{"compound": "a-InGaZnO (In:Ga:Zn = 2:1:2)", "system": "O atom (bonded to 1 In and 2 Ga at 1.84 to 2.38 Å), sample 4, generated by quenching, no defect introduced", "method": "r2SCAN with semicore states", "remark": "such values missed their lab check; a learned potential made the glass", "quadrupole coupling C_Q of ¹⁷O [MHz]": 3.09}
{"compound": "amorphous gallium-zinc oxide (1:5 Ga:Zn)", "system": "O atom (bonded to 3 Zn; to 4 Zn without the defect; 3.31 Å from the defect) at interstitial H (charge -1; as a hydroxyl; nearest metals Zn at 2.4 Å, Zn at 2.4 Å, Zn at 2.6 Å, Zn at 2.6 Å and Zn at 2.7 Å)", "method": "LAK on r2SCAN geometries", "remark": "such values missed their lab check; a learned potential made the glass; metals trap two of the electrons, and in HSE06 such forms are almost never as stable as charge +1; includes a lasting rearrangement of the glass", "quadrupole coupling C_Q of ¹⁷O [MHz]": 3.95}
{"compound": "amorphous InGaZnO4", "system": "O atom (bonded to 2 In, 1 Ga and 1 Zn; 2.78 Å from the defect) at interstitial H (charge -1; as a hydroxyl; nearest metals Ga at 2.4 Å, Zn at 2.7 Å, In at 2.7 Å, Ga at 2.9 Å and Ga at 3.0 Å)", "method": "r²SCAN", "remark": "such values missed their lab check; a learned potential made the glass; metals trap two of the electrons, and in HSE06 such forms are almost never as stable as charge +1; includes a lasting rearrangement of the glass", "quadrupole coupling C_Q of ¹⁷O [MHz]": -1.77, "field-gradient asymmetry η": 0.51}
{"compound": "a-InGaZnO (In:Ga:Zn = 2:1:1)", "system": "O atom (bonded to 3 In and 1 Ga; 2.60 Å from the defect) at an O vacancy holding one H (charge -1; as H on metal; the missing O was bonded to 2 In and 1 Ga; nearest metals In at 1.9 Å, Ga at 2.1 Å, In at 2.3 Å, Zn at 2.7 Å and Zn at 3.2 Å)", "method": "LAK on r2SCAN geometries", "remark": "such values missed their lab check; a learned potential made the glass; it may ionize in a larger cell; metals trap two of the electrons, and in HSE06 such forms are almost never as stable as charge +1", "quadrupole coupling C_Q of ¹⁷O [MHz]": -3.60}
{"compound": "amorphous Ga2O3", "system": "O atom (bonded to 3 Ga; 2.73 Å from the defect) at an O vacancy (charge 0; the missing O was bonded to 3 Ga; nearest metals Ga at 1.6 Å, Ga at 1.6 Å, Ga at 3.0 Å, Ga at 3.1 Å and Ga at 3.8 Å)", "method": "HSE06 on r2SCAN geometries", "remark": "such values missed their lab check; a learned potential made the glass; the sign means little, as η is near 1", "quadrupole coupling C_Q of ¹⁷O [MHz]": -3.95}
{"compound": "amorphous Ga-Zn oxide (Ga:Zn = 2:1)", "system": "O atom (bonded to 3 Ga; 3.23 Å from the defect) at interstitial H (charge -1; as H on metal; nearest metals Ga at 1.6 Å, Zn at 1.8 Å, Ga at 2.9 Å, Ga at 3.2 Å and Zn at 3.2 Å)", "method": "r²SCAN", "remark": "such values missed their lab check; a learned potential made the glass; usually not the lowest form at this charge; includes a lasting rearrangement of the glass", "quadrupole coupling C_Q of ¹⁷O [MHz]": 5.90, "field-gradient asymmetry η": 0.36}
{"compound": "a-InGaZnO (In:Ga:Zn = 1:4:1)", "system": "O atom (bonded to 3 Ga; 3.44 Å from the defect) at an O vacancy (charge +2; the missing O was bonded to 1 In and 2 Ga; nearest metals Ga at 1.7 Å, Ga at 2.1 Å, In at 2.8 Å, Zn at 3.0 Å and Ga at 3.4 Å)", "method": "r²SCAN", "remark": "such values missed their lab check; a learned potential made the glass", "quadrupole coupling C_Q of ¹⁷O [MHz]": 6.20, "field-gradient asymmetry η": 0.12}
{"compound": "amorphous indium-gallium oxide (1:1 In:Ga)", "system": "O atom (bonded to 2 In and 1 Ga; 2.90 Å from the defect) at an O vacancy holding one H (charge -1; as H on metal; the missing O was bonded to 2 In and 1 Ga; nearest metals In at 1.8 Å, In at 2.1 Å, Ga at 2.1 Å, In at 3.7 Å and Ga at 3.7 Å)", "method": "r²SCAN", "remark": "such values missed their lab check; a learned potential made the glass; metals trap two of the electrons, and in HSE06 such forms are almost never as stable as charge +1", "quadrupole coupling C_Q of ¹⁷O [MHz]": 5.49, "field-gradient asymmetry η": 0.26}
{"compound": "amorphous indium-gallium oxide (3:1 In:Ga)", "system": "O atom (bonded to 1 In and 2 Ga; 3.27 Å from the defect) at an O vacancy (charge +2; the missing O was bonded to 2 In and 1 Ga; nearest metals In at 2.1 Å, Ga at 2.4 Å, In at 2.8 Å, In at 3.1 Å and In at 3.5 Å)", "method": "HSE06 on r2SCAN geometries", "remark": "such values missed their lab check; a learned potential made the glass; includes a lasting rearrangement of the glass", "quadrupole coupling C_Q of ¹⁷O [MHz]": 5.26}
{"compound": "a-InGaZnO (In:Ga:Zn = 1:3:6)", "system": "O atom (bonded to 1 In, 1 Ga and 2 Zn; 3.46 Å from the defect) at an O vacancy holding one H (charge -1; as H on metal; the missing O was bonded to 2 Ga and 2 Zn; nearest metals Ga at 1.3 Å, Zn at 1.8 Å, Zn at 2.0 Å, Zn at 3.1 Å and Ga at 3.6 Å)", "method": "HSE06 on r2SCAN geometries", "remark": "such values missed their lab check; a learned potential made the glass; metals trap two of the electrons, and in HSE06 such forms are almost never as stable as charge +1; includes a lasting rearrangement of the glass; the sign means little, as η is near 1", "quadrupole coupling C_Q of ¹⁷O [MHz]": -1.03}
{"compound": "amorphous In-Ga-Zn oxide (In:Ga:Zn = 5:1:6)", "system": "O atom (bonded to 2 In and 1 Zn at 1.94 to 2.08 Å), defect-free, quenched sample 3", "method": "LAK on r2SCAN geometries", "remark": "such values missed their lab check; a learned potential made the glass; the sign means little, as η is near 1", "quadrupole coupling C_Q of ¹⁷O [MHz]": -3.82}
{"compound": "amorphous In-Ga-Zn oxide (In:Ga:Zn = 2:2:1)", "system": "O atom (bonded to 2 Ga and 1 Zn; 3.95 Å from the defect) at interstitial H (charge +1; as a hydroxyl; nearest metals Zn at 2.4 Å, Zn at 2.6 Å, In at 2.7 Å, In at 2.7 Å and In at 2.8 Å)", "method": "HSE06 on r2SCAN geometries", "remark": "such values missed their lab check; a learned potential made the glass", "quadrupole coupling C_Q of ¹⁷O [MHz]": 6.57}
{"compound": "amorphous In-Ga-Zn oxide (In:Ga:Zn = 4:2:3)", "system": "O atom (bonded to 2 In and 1 Ga at 1.82 to 2.13 Å), defect-free, quenched sample 1", "method": "LAK on r2SCAN geometries", "remark": "such values missed their lab check; a learned potential made the glass", "quadrupole coupling C_Q of ¹⁷O [MHz]": 4.57}
{"compound": "a-InGaZnO (In:Ga:Zn = 3:2:1)", "system": "O atom (bonded to 2 In and 1 Ga at 1.96 to 2.09 Å), sample 1, generated by quenching, no defect introduced", "method": "r²SCAN", "remark": "such values missed their lab check; a learned potential made the glass", "quadrupole coupling C_Q of ¹⁷O [MHz]": 4.86, "field-gradient asymmetry η": 0.83}
{"compound": "a-InGaZnO (In:Ga:Zn = 1:2:1)", "system": "O atom (bonded to 3 Ga; 3.63 Å from the defect) at an O vacancy holding two H (charge 0; as two H on metals; the missing O was bonded to 1 Ga and 3 Zn; nearest metals Zn at 1.7 Å, Zn at 1.9 Å, Zn at 1.9 Å, Ga at 2.4 Å and In at 3.5 Å)", "method": "r²SCAN", "remark": "such values missed their lab check; a learned potential made the glass; includes a lasting rearrangement of the glass", "quadrupole coupling C_Q of ¹⁷O [MHz]": 5.47, "field-gradient asymmetry η": 0.40}
{"compound": "a-InGaZnO (In:Ga:Zn = 1:1:2)", "system": "O atom (bonded to 2 In, 1 Ga and 1 Zn; to 2 In and 2 Zn without the defect; 3.55 Å from the defect) at interstitial H (charge -1; as a hydroxyl; nearest metals Zn at 2.4 Å, Zn at 2.5 Å, In at 2.7 Å, Zn at 2.8 Å and Zn at 3.3 Å)", "method": "HSE06 on r2SCAN geometries", "remark": "such values missed their lab check; a learned potential made the glass; metals trap two of the electrons, and in HSE06 such forms are almost never as stable as charge +1; includes a lasting rearrangement of the glass", "quadrupole coupling C_Q of ¹⁷O [MHz]": -1.14}
{"compound": "a-InGaZnO (In:Ga:Zn = 5:1:3)", "system": "O atom (bonded to 3 In; 3.38 Å from the defect) at an O vacancy (charge +2; the missing O was bonded to 3 In; nearest metals In at 2.3 Å, In at 2.6 Å, In at 2.6 Å, Zn at 2.9 Å and In at 2.9 Å)", "method": "HSE06 on r2SCAN geometries", "remark": "such values missed their lab check; a learned potential made the glass", "quadrupole coupling C_Q of ¹⁷O [MHz]": 4.20}
{"compound": "a-InGaZnO (In:Ga:Zn = 1:1:4)", "system": "O atom (bonded to 1 In and 3 Zn; 3.03 Å from the defect) at an O vacancy (charge +2; the missing O was bonded to 1 Ga and 3 Zn; nearest metals Zn at 1.8 Å, Zn at 2.3 Å, Zn at 2.3 Å, Ga at 2.3 Å and Ga at 3.2 Å)", "method": "LAK on r2SCAN geometries", "remark": "such values missed their lab check; a learned potential made the glass; includes a lasting rearrangement of the glass", "quadrupole coupling C_Q of ¹⁷O [MHz]": 3.57}
{"compound": "a-InGaZnO (In:Ga:Zn = 1:3:2)", "system": "O atom (bonded to 2 Ga and 1 Zn at 1.82 to 1.99 Å), sample 5, generated by quenching, no defect introduced", "method": "HSE06 on r2SCAN geometries", "remark": "such values missed their lab check; a learned potential made the glass", "quadrupole coupling C_Q of ¹⁷O [MHz]": 4.60}
{"compound": "a-InGaZnO (In:Ga:Zn = 3:1:1)", "system": "O atom (neighbours In at 2.12 Å (which has 6 O), In at 2.14 Å (6 O), In at 2.18 Å (5 O), In at 2.28 Å (4 O); 3.66 Å from the defect) at an O vacancy (charge 0; the missing O was bonded to 3 In; nearest metals In at 1.7 Å, In at 2.0 Å, In at 2.6 Å, Zn at 3.3 Å and In at 3.6 Å)", "method": "LAK on r2SCAN geometries", "remark": "such values missed their lab check; a learned potential made the glass", "quadrupole coupling C_Q of ¹⁷O [MHz]": -1.15, "field-gradient asymmetry η": 0.61}
{"compound": "a-InGaZnO (In:Ga:Zn = 4:1:1)", "system": "O atom (bonded to 4 In; 3.20 Å from the defect) at an O vacancy holding two H (charge +2; as one H on metal and a hydroxyl; the missing O was bonded to 3 In and 1 Zn; nearest metals Zn at 1.9 Å, In at 2.1 Å, In at 2.2 Å, In at 2.4 Å and In at 3.6 Å)", "method": "HSE06 on r2SCAN geometries", "remark": "such values missed their lab check; a learned potential made the glass", "quadrupole coupling C_Q of ¹⁷O [MHz]": -1.12}
{"compound": "amorphous gallium-zinc oxide (1:1 Ga:Zn)", "system": "O atom (bonded to 1 Ga and 3 Zn at 1.84 to 2.14 Å), sample 2, generated by quenching, no defect introduced", "method": "r2SCAN with semicore states", "remark": "such values missed their lab check; a learned potential made the glass", "quadrupole coupling C_Q of ¹⁷O [MHz]": 2.49}
{"compound": "amorphous Ga-Zn oxide (Ga:Zn = 5:1)", "system": "O atom (bonded to 2 Ga and 1 Zn at 1.81 to 1.94 Å) (the higher in coupling of 2 such), defect-free, quenched sample 1", "method": "HSE06 on r2SCAN geometries", "remark": "such values missed their lab check; a learned potential made the glass", "quadrupole coupling C_Q of ¹⁷O [MHz]": 5.61}
{"compound": "amorphous In-Ga-Zn oxide (In:Ga:Zn = 3:1:2)", "system": "O atom (bonded to 2 In and 2 Zn; 2.72 Å from the defect) at interstitial H (charge -1; as H on metal; nearest metals In at 1.8 Å, In at 2.0 Å, In at 2.8 Å, In at 3.0 Å and In at 3.4 Å)", "method": "LAK on r2SCAN geometries", "remark": "such values missed their lab check; a learned potential made the glass; usually not the lowest form at this charge; includes a lasting rearrangement of the glass", "quadrupole coupling C_Q of ¹⁷O [MHz]": 1.47}